Crystal & Space group & System & Functional & Remark & Result & measured \\
\hline
Pd$_3$In & Pm$\bar{3}$m & Bi$_{In}$, site fraction 1/8 & DFT-r2SCAN & - & lattice constant a 4.010 Å; average distance from the dopant site to its 12 nearest neighbors 2.863 Å; relative change in volume per atom 0.868 % & - \\
PH4Br & P4/nmm & sheet, 2 layers & PBEsol+D3(BJ) & - & conduction-band effective mass 0.72 m_e & - \\
Mg$_2$HfO$_4$ & C2/m & (100) facet, thickness t = 5.3 Å & HISS+SOC & - & calculated minimum direct band gap 6.580 eV & - \\
K$_3$WO$_3$F$_3$ & R3 & Ba$_{K}$ (site 2 of 3), site fraction 1/12 & DFT-HSE06 & doubtful: it includes the strain energy of another functional's geometry & energy of substitution -0.03 eV & - \\
Rb$_2$NaRhBr$_6$ & - & thin (10$\bar{1}$0)-oriented layer, film thickness ~13 Å, plane indexed on the ordered lattice, K replacing the outermost Rb atoms & DFT (LDA) & - & electron affinity (EA) 4.08 eV & - \\
Ba$_3$Ga$_2$Si$_4$ & C2/m & (001) facet, thickness t = 8.8 Å & DFT (LDA) & - & WF 3.18 eV & - \\
Ti$_2$NbCu$_{12}$ & I4/m & - & DFT-r2SCAN & - & E$_{form}$ -0.01 eV/atom & - \\
InGaNSb & Pmn21 & (100) surface, 11.5 Å film & DFT-HSE06 & - & valence band maximum below the vacuum level 4.90 eV & - \\
rutile-type SiO$_2$ & - & (100) facet, thickness t = 8.4 Å & DFT-HSE06 & - & electron affinity (EA) 3.17 eV & SiO2 (phase not stated): electron affinity 0.9 eV \\
CdInPS & R3m & (11-20) surface, 4.1 Å film & AM05 & - & calculated minimum direct band gap 2.256 eV & - \\
Cs$_2$AuCuSe$_2$ & C2/m & (010) facet, thickness t = 5.4 Å & PET-OMAD-S (machine-learned potential) & - & surface energy γ 0.18 J m-2 & - \\
AlGeO$_3$ & P$\bar{3}$1m & (10$\bar{1}$0) facet, thickness t = 16.8 Å & DFT-r2SCAN & - & valence band maximum below the vacuum level 6.88 eV & - \\
CrMn$_2$Si & P4/mmm & (110) facet, thickness t = 3.9 Å & PBEsol+SOC & doubtful: the average over energy may be far from the value at the Fermi level itself, and can even change the other way & electronic DOS in a window of about ±0.2 eV centered on the Fermi energy 0.740 states/eV per atom & - \\
1T-ZrS2 & P-3m1 & - & r²SCAN+D3(BJ) & - & elastic stiffness coefficient c$_{44}$ 10.01 GPa; ν$_{VRH}$ 0.221 & - \\
ordered PbS0.25Te0.25Se0.5 & #123 & - & r²SCANh & doubtful: it includes the strain energy of another functional's geometry & E$_{mix}$ (ref. Pb$_4$STe$_3$ and Pb$_4$SSe$_3$, both P4/mmm) 8.001 meV/atom & - \\
CaSnO$_3$ & Cmcm & (110) facet, thickness t = 6.0 Å & DFT (LDA) & - & calculated bandgap energy 1.54 eV & bulk CaSnO3 (orthorhombic perovskite): band gap 4.4 eV \\
Zn$_2$Al$_7$ & P$\bar{3}$1m & (10$\bar{1}$0) facet, thickness t = 4.2 Å & DFT-PBEsol & - & surface energy γ 1.09 J m-2 & - \\
CsRb$_2$IrO$_4$ & I$\bar{4}$m2 & neutral O$_{i}$, supercell of 32 atoms & DFT-HSE06 & - & calculated widest DOS gap near the Fermi level E$_F$ 1.735 eV; calculated ε(lowest unoccupied) − ε(highest occupied) 1.735 eV; M$_{tot}$ per cell 8 Bohr magnetons; maximum spin magnetic moment on a single atom 0.967 Bohr magnetons & - \\
NbCrS$_5$ & P2$_1$/m & - & PBEsol+DMFT & - & largest local d moment surviving at long times in the paramagnet 2.885 Bohr magnetons; largest instantaneous d-electron local moment 3.166 Bohr magnetons & - \\
Hf4MnRh3 & P4/mmm & (110) surface, 6.8 Å film & DFT-HSE06 & - & electronic DOS in a window of about ±0.2 eV centered on the Fermi energy 0.452 states/eV per atom; spin polarization P close to the Fermi level -9.47 %; maximum spin magnetic moment on a single atom 3.764 Bohr magnetons & - \\
Ga$_3$Al$_5$P$_7$As & R3m & neutral Ga$_{i}$, 48-atom cell, chemical potentials of the pure elements & r²SCAN+D4 & doubtful: it includes the strain energy of another functional's geometry & formation enthalpy 3.69 eV & - \\
Ca$_3$LaTi$_4$O$_{12}$ & Pm & S$_{O}$ (site 4 of 8), site fraction 1/24 & r²SCAN+D3(BJ)-ATM & - & electronic DOS in a window of about ±0.4 eV centered on the Fermi energy 0.230 states/eV per atom & - \\
Mg$_2$Sc$_6$N & Fm$\bar{3}$m & (111) facet, thickness t = 20.9 Å & HISS & doubtful: it includes the strain energy of another functional's geometry & surface energy γ 1.26 J m-2 & - \\
Nb3N & Pnma & - & r²SCAN+SOC & - & electronic DOS in a window of about ±0.4 eV centered on the Fermi energy 0.476 states/eV per atom & - \\
Cs$_3$BP$_2$ & C2/c & (110) facet, thickness t = 6.6 Å & PET-OMat-S (machine-learned potential) & - & surface energy γ 0.15 J m-2 & - \\
Ca$_2$Ir$_3$Si & R$\bar{3}$m & neutral H$_{i}$, 24-atom cell, chemical potentials of the pure elements & TPSS & doubtful: it includes the strain energy of another functional's geometry & formation enthalpy 0.06 eV & - \\
Co2Ge3O8 & C2/m & - & HISS & - & calculated bandgap energy 4.91 eV & - \\
PdAuSnBi & P3m1 & (11$\bar{2}$0) facet, thickness t = 8.6 Å & BLYP & - & electronic DOS in a window of about ±0.2 eV centered on the Fermi energy 0.505 states/eV per atom & - \\
AuAg$_2$ & Immm & (100) facet, thickness t = 5.7 Å & DFT-HSE06 & doubtful & electronic DOS in a window of about ±0.2 eV centered on the Fermi energy 0.307 states/eV per atom & - \\
Ca2Au2PSb & P3m1 & neutral Ca vacancy (site 2 of 2), 24-atom cell, from the pure elements & DFT-r2SCAN & doubtful & formation enthalpy 3.07 eV & - \\
GeO$_2$ & C2/m & (100) facet, thickness t = 13.7 Å & DFT (LDA) & - & valence band maximum below the vacuum level 8.70 eV & - \\
V$_4$InC$_2$Sb & P$\bar{6}$m2 & Zr$_{V}$ (site 2 of 2), site fraction 1/16 & HSE12 & - & electronic DOS in a window of about ±0.4 eV centered on the Fermi energy 0.388 states/eV per atom & - \\